Simulation summary

Task: estimate the r2SCAN on r2SCAN+rVV10 geometries result for a C atom (in a molecule with no bond to the surface; bonded to O and Co; one of 6 alike) of intact adsorbed dicobalt hexacarbonyl tert-butylacetylene on SiO<sub>2</sub> (amorphous, 4.1 surface OH per nm²) (areal coverage of 0.69 per square nanometer) (remark: one small patch, and a learned potential made the glass; the surface is metastable, as it has a lower form).
Answer: Bader charge on C in the ground state 1.01 e and peak-to-peak variation of the initial-state carbon 1s shift among like atoms 0.35 eV

Task: estimate the r2SCAN on r2SCAN+rVV10 geometries result for a C atom (bonded to 3 H and C) of intact adsorbed MeCHO on Ru(0001), with a quarter layer of O in hcp hollows (2×2) (coverage 0.99 per nm²).
Answer: Bader charge on C in the ground state -0.03 e